First-principles data

gas-phase electron-impact dissociative ionization e + Co(CO)₂(NO)(N₂) → Co(CO)(NO)(N₂)⁺ + CO + 2e by B2GP-PLYP-D3(BJ)//ωB97X-D3(BJ) (remark: not checked against measurements) => thermochemical threshold E_th(0 K) 8.52 eV
reaction ReBr₂(g) + e⁻ → ReBr⁺(g) + Br(g) + 2e⁻ by r2SCAN-D4//ωB97X-D3(BJ) (remark: not checked against measurements) => thermochemical threshold E_th(0 K) 11.77 eV
gas-phase dissociative ionization e⁻ + Hf(MeCp)(NMe2)3 → Hf(MeCp)(NMe2)2 + NMe2⁺ + 2 e⁻ by B2GP-PLYP-D3(BJ)//ωB97X-D3(BJ) (remark: not checked against measurements; a ground state's spin is unsure; the ion is taken intact, though it has a lower isomer) => thermochemical threshold E_th(0 K) 12.81 eV
gas-phase EI fragmentation pathway NbF₅ + e⁻ → NbF₄ + F⁺ + 2e⁻ by ωB97M-V//ωB97X-D3(BJ) (remark: not checked against measurements) => thermochemical threshold E_th(0 K) 22.66 eV
gas-phase dissociative electron attachment e⁻ + BHEt → BEt + H⁻ by PBE0-D3(BJ)//ωB97X-D3(BJ) (remark: not checked against measurements) => thermochemical threshold E_th(0 K) 2.79 eV
ion-pair production in the gas phase (e + NiFCl → NiF⁺ + Cl⁻ + e) by B2GP-PLYP-D3(BJ)//ωB97X-D3(BJ) (remark: not checked against measurements) => thermochemical threshold E_th(0 K) 9.82 eV
electron-impact fragmentation of CF₂=CH gas into the cation CF₂C⁺ and the atomic anion H⁻, parent molecule: 2,2-difluorovinyl radical by ωB97M-V//ωB97X-D3(BJ) (remark: not checked against measurements) => thermochemical threshold E_th(0 K) 14.22 eV
gas-phase dissociative electron attachment e⁻ + SiMe(NEt2) → SiMe + NEt2⁻ by PBE0-D3(BJ)//ωB97X-D3(BJ) (remark: not checked against measurements) => thermochemical threshold E_th(0 K) 3.24 eV